Calculated properties

When the etch step (*N)2(*NH)SiCl + HF(g) + NH3(g) → (*N)2SiClF + *NH2 + NH3(g) (HF breaking the Si-N back bond (to *NH), with NH3 as the proton's relay) on β-Si3N4(0001) surface with 6.0 Cl atoms and 6.0 NH groups per nm² (computational cell spanning 1.50 nm² in the surface plane) is calculated with HSE06-D3(BJ)//r2SCAN+rVV10 with a CCSD(T) cluster correction (remark: not checked against measurements; other bonds change too; the path runs on past a lower adduct), the overall reaction energy (isolated reactants to isolated products) is 1.51 eV, the energy of reaction from infinitely separated reactants to surface-bound products prior to desorption is 1.32 eV and the desorption energy of the gas-phase product is 0.19 eV.

When the reaction Ti(N(CH3)2)2Cl2* → Ti(N(CH3)2)2Cl* + Cl* on Si/Ti-terminated C54-TiSi2(131) (axes a < b < c) is calculated with optB88-vdW//rev-vdW-DF2 (remark: this method puts whole depositions too far uphill), the reaction energy with each species adsorbed separately is -0.98 eV.

We ran r2SCAN on r2SCAN+rVV10 geometries on the reaction In-O + H2S → In-SH + H-O of one molecule with one In-O bond in vitreous In2O3 (single typical site: bond length 2.14 Å, In under attack with 6 O neighbors, departing O with 3 In neighbors and angles to the bond of 100° and 118°) (remark: the same calculation in r2SCAN+rVV10 missed its lab check on reaction energies; a learned potential made the glass; other bonds change too; the search is unsure in glasses with a metal; the molecule falls apart with no barrier; the attacked bond doesn't fully break) and found that its energy change on reaction, starting from the free gas and the gas-free glass (negative when favoured) is 2.93 eV.

We ran optB88-vdW//rev-vdW-DF2 on the reaction SiHI3* → SiHI2* + I* on Ni-terminated δ-Ni2Si(100) (axes b < a < c) precovered with 2.9 PF3 per nm² (1.05 nm² of surface per periodic cell) (remark: not checked against measurements; the layer rearranges into a higher form than its reference, and a lower one may exist; an adsorbate has partly split; an adsorbed state may be short-lived) and found that its reaction energy with each species adsorbed separately is -0.95 eV.

When the reaction 2 N (adatoms) → N2(g) (desorption of a group V dimer) at two adatoms in neighbouring hollows (bare N and bare N) on clean GaN(0001) with N adatoms, strained by −1.5% in its plane (not counting the cost of moving one adatom there from the 2×2 pattern, 1.02 nm² cell) is calculated with RPBE//r2SCAN+rVV10 (remark: not checked against measurements), the ΔE to the non-interacting products (reaction energy) is -0.53 eV.

When the reaction Hf(NH3)Cl* → Hf(NH3)* + Cl* on Hf/N-terminated HfN(100) is calculated with optB88-vdW//rev-vdW-DF2 (remark: this method puts whole depositions too far uphill), the reaction energy with each species adsorbed separately is 0.58 eV.

We ran RPBE//rev-vdW-DF2 on the elementary step CC(O)CHC(CF2)O* → CC(O)CHC(CF)O* + F* on the Al/Cu-terminated η2-CuAl(001) surface, with cell axes ordered b < c < a (remark: not checked against measurements; the surface itself rearranges) and found that its reaction energy with each species adsorbed separately is -1.39 eV.

We ran optB88-vdW//rev-vdW-DF2 on the loss of one H atom from adsorbed CH2NH2 to the Pt(111) surface, leaving CH2NH* and H* (remark: not checked against measurements) and found that its reaction energy with each species adsorbed separately is 0.48 eV.

We ran RPBE//rev-vdW-DF2 on SiH2I2(ads) → SiH2I(ads) + I(ads) on Si-terminated tetragonal WSi2(112), N(CH3)2-precovered at 4.0 nm⁻² (1.24 nm² of surface per periodic cell) (remark: not checked against measurements) and found that its reaction energy with each species adsorbed separately is 0.18 eV.

When the reaction Mo((CH3)3CN)2(N(CH3)2)2* + H* → Mo((CH3)3CN)2(N(CH3)2)* + HN(CH3)2* on Mo/Si-terminated tetragonal MoSi2(110) is calculated with r2SCAN+rVV10//rev-vdW-DF2 (remark: this method puts whole depositions too far uphill), the reaction energy with each species adsorbed separately is -1.50 eV.

When CH3CHCHC(CH3)O* dissociation to CH3CCHC(CH3)O* + H* on the RuAl(110) surface exposing both Al and Ru is calculated with RPBE//rev-vdW-DF2 (remark: not checked against measurements), the reaction energy with each species adsorbed separately is 0.12 eV.

We ran rev-vdW-DF2 on the reaction CH3CH(CH3)NH* → CH3CH(CH3)N* + H* on Co/Si-terminated CoSi2(110) (remark: not checked against measurements) and found that its reaction energy with each species adsorbed separately is 0.11 eV.